Calculated properties

Q: What does r2SCAN give for CsAm(SO4)2 in P-3?
A: The volume per atom is 18.4 Å³ per atom.

Task: estimate the r2SCAN+U result for Br6K2LiU in Fm-3m, No. 225.
Answer: m*_DOS (electrons) 0.31 mₑ, conduction band effective density of states Nc at 300 K 4.4e+18 cm^-3, energy distance to the next-lowest conduction band with the same spin orientation 0.17 eV, absolute energy difference between the majority- and minority-spin conduction band edges 0.03 eV, hole effective mass 39 mₑ and mh* (DOS) 15 mₑ

Q: What does r2SCAN give for AlCr2NaO8 in C2/m, No. 12?
A: The average electron effective mass is 3.20 mₑ.

Q: What does r2SCAN+rVV10 give for MgAl2Te2Se2 in C2?
A: The volume per atom is 28.7 Å³ per atom.

Q: What does r2SCAN give for Cs2F6GaLi in P-3m1, No. 164?
A: The in-plane (ab) electron effective mass is 0.54 mₑ and the electron effective mass me* along the c direction is 0.50 mₑ.

Task: estimate the r2SCAN result for AuCaInY in P4mm, No. 99.
Answer: intraband plasma frequency 4.49 eV, rms electron group velocity at EF 6.17 ×10⁵ m/s, bulk resistivity × electron mean free path 16.2 ×10⁻¹⁶ Ω m², ħω_p,min 3.89 eV, largest principal value of ωp 4.76 eV and product of bulk resistivity and mean free path (ρ0λ) along the optimal axis 14.1 ×10⁻¹⁶ Ω m²

Q: What does r2SCAN give for Al3Cu4La2Zn in P-4m2, No. 115?
A: The reflectance trough wavelength is 520 nm and the minimum reflectance of the dip is 49 %.

Task: estimate the r2SCAN+U result for Sr4CrRe2O12 in R-3m.
Answer: μ0M 0.10 T and spin polarisation P(EF) -100 %

Q: What does r2SCAN give for Rb4P2Se6·4H2O in Pnnm, No. 58?
A: The number of 4p electrons per rubidium atom in filled states is 6.0, the Rb 4p-band center vs. VBM (occupied states) is -10.85 eV, the number of 1s electrons per hydrogen atom in filled states is 0.4, the H 1s-band center vs. VBM (occupied states) is -8.47 eV, the number of 3p electrons per phosphorus atom in filled states is 2.3 and the P 3p-band center vs. VBM (occupied states) is -4.63 eV.

Q: What does r2SCAN+rVV10 give for C15H16ClN3O4 in P-1, No. 2?
A: The E_above_hull is 416 meV atom⁻¹, the cohesive energy per atom is 4.70 eV per atom and the mass density is 1.52 g/cm3.

Q: What does r2SCAN+rVV10 give for the 121Sb Mössbauer spectrum of Au2BiSb in R-3m, No. 166?
A: The isomeric shift of Sb referred to InSb is -1.64 mm/s, the signed quadrupole coupling constant (QCC) of Sb is -0.44 mm/s, the electric field gradient Vzz at Sb is 0.99 ×10²¹ V/m² and the η of the EFG at Sb is 0.00.

Q: What does r2SCAN give for B2RuTa2 in P4/mnc, No. 128?
A: The electric field gradient Vzz at Ta is -9.42 ×10²¹ V/m², the η of the EFG at Ta is 0.51, the unsigned quadrupole coupling constant (QCC) of Ta is 722 MHz, the highest nuclear quadrupole resonance frequency of tantalum is 151 MHz, the electric field gradient Vzz at Ru is -4.72 ×10²¹ V/m² and the η of the EFG at Ru is 0.00.

Q: What does r2SCAN give for Ge2Ni8Pt in Immm, No. 71?
A: The electric field gradient Vzz at Ge is -3.01 ×10²¹ V/m², the η of the EFG at Ge is 0.27, the unsigned quadrupole coupling constant (QCC) of Ge is 14.2 MHz and the highest nuclear quadrupole resonance frequency of germanium is 2.36 MHz.

Task: estimate the r2SCAN result for Ac4CuO7 in C2/m, No. 12.
Answer: computed energy band gap 0.96 eV

Task: estimate the r2SCAN+U result for CrGaMn2O6 in P1, No. 1.
Answer: largest spin magnetic moment in an atom-centered sphere 3.37 μB

Q: What does r2SCAN give for La2Cu2In3 in C2/m?
A: The electric field gradient Vzz at La is 9.06 ×10²¹ V/m², the η of the EFG at La is 0.06, the unsigned quadrupole coupling constant (QCC) of La is 45.1 MHz, the highest nuclear quadrupole resonance frequency of lanthanum is 9.66 MHz, the electric field gradient Vzz at Cu is 1.35 ×10²¹ V/m² and the η of the EFG at Cu is 0.54.

Task: estimate the r2SCAN result for AgAlScSn in Pmmm, No. 47.
Answer: volume per atom 19.4 Å³ per atom

Task: estimate the r2SCAN result for F13Na5Nb2 in C2/m, No. 12.
Answer: electric field gradient Vzz at Nb 14.5 ×10²¹ V/m², η of the EFG at Nb 0.35, unsigned quadrupole coupling constant (QCC) of Nb 112 MHz and highest nuclear quadrupole resonance frequency of niobium 18.5 MHz

Q: What does r2SCAN+rVV10 give for As2Ba6OP in P2_1/c, No. 14?
A: The number of 3p electrons per phosphorus atom in filled states is 4.8, the occupied P 3p band centre relative to EF is -1.89 eV, the number of 2p electrons per oxygen atom in filled states is 5.3 and the occupied O 2p band centre relative to EF is -3.83 eV.

Q: What does r2SCAN give for Ba3Ge4Sn2 in C2/m, No. 12?
A: The avg. Bader vol. (Ba) is 29.1 Å3, the avg. Bader vol. (Sn) is 34.7 Å3 and the avg. Bader vol. (Ge) is 29.7 Å3.

Task: estimate the r2SCAN+rVV10 result for C12H28N6NiS2 in P-1, No. 2.
Answer: elastic constant C45 2.6 GPa, elastic constant C46 -1.3 GPa and elastic constant C56 -1.2 GPa

Q: What does r2SCAN+rVV10 give for CoI10La6 in P-1, No. 2?
A: The electric field gradient Vzz at Co is 11.8 ×10²¹ V/m², the η of the EFG at Co is 0.12, the unsigned quadrupole coupling constant (QCC) of Co is 119 MHz and the highest nuclear quadrupole resonance frequency of cobalt is 25.6 MHz.

Q: What does r2SCAN give for La3Ni2 in R-3c, No. 167?
A: The real part of the dielectric constant at a wavelength of 633 nm is -3.4 and the Im(ε) at 633 nm is 20.

Task: estimate the r2SCAN+rVV10 result for AlBaS4Y in P2_1/m, No. 11.
Answer: number of 5p electrons per barium atom in filled states 6.0, Ba 5p-band center vs. VBM (occupied states) -12.38 eV, number of 4d electrons per yttrium atom in filled states 1.7, number of 3p electrons per aluminum atom in filled states 1.7, number of 3p electrons per sulfur atom in filled states 4.9 and S 3p-band center vs. VBM (occupied states) -2.11 eV

Task: estimate the r2SCAN result for FeIrMgRh in F-43m, No. 216.
Answer: absorptive part of the interband relative permittivity at 0.5 eV 15, absorptive part of the interband relative permittivity at 0.75 eV 12, absorptive part of the interband relative permittivity at 1 eV 14, absorptive part of the interband relative permittivity at 1.25 eV 25, absorptive part of the interband relative permittivity at 1.5 eV 37 and absorptive part of the interband relative permittivity at 2 eV 31

Task: estimate the r2SCAN+rVV10 result for AgBr5Na4 in R-3m, No. 166.
Answer: m*_DOS (electrons) 0.40 mₑ, conduction band effective density of states Nc at 300 K 6.3e+18 cm^-3, energy difference between the first and second conduction bands 1.00 eV, hole effective mass 3.0 mₑ, mh* (DOS) 4.8 mₑ and effective density of states in the valence band at 300 K 2.7e+20 cm^-3

Q: What does r2SCAN give for MgSn3Sr3 in C2/m, No. 12?
A: The volume per atom is 32.8 Å³ per atom.

Task: estimate the r2SCAN+rVV10 result for CsPu2Br5 in Immm.
Answer: μ0M 0.52 T

Task: estimate the r2SCAN+rVV10 result for NiSe4Sn in C2/m, No. 12.
Answer: reflectance trough wavelength 460 nm and minimum reflectance of the dip 32 %

Q: What does r2SCAN give for B18Ba2Ca in P4/mmm, No. 123?
A: The density of states at the Fermi level is 0.012 per eV per atom.

Task: estimate the r2SCAN+U+rVV10 result for KSrMnI5 in C2/c.
Answer: volume per atom 45.0 Å³ per atom

Q: What does r2SCAN give for Fe3Co in Cmme?
A: The orbital-resolved DOS at EF for Fe 3d (eV⁻¹ per Fe atom) is 0.53 and the orbital-resolved DOS at EF for Co 3d (eV⁻¹ per Co atom) is 0.49.